* CeRhAs [Pnma]: r²SCAN+rVV10 (remark: in its own antiferromagnetic order) net magnetic moment 0.0 μB per atom
* KV4O10 [Cmcm, No. 63]: HSE06+D3 net magnetic moment 0.0 μB per atom